DFT results

Task: estimate the TASK result for interstitial B near the interface of HfO2/SiO2 on Si(001) (model 2) (0.0 Å into the amorphous SiO2 from interface 3, the second interface of SiO2 with HfO2, bonded to 2 O at charge +3, bonded to 2 Hf + 1 O at charge -1) (remark: one site in one model; shallow levels aren't counted; includes a wider rearrangement of the stack; the defect moves or rebonds away from this site; its depth differs with its charge).
Answer: charge state of lowest formation energy over the whole Si band gap 1 e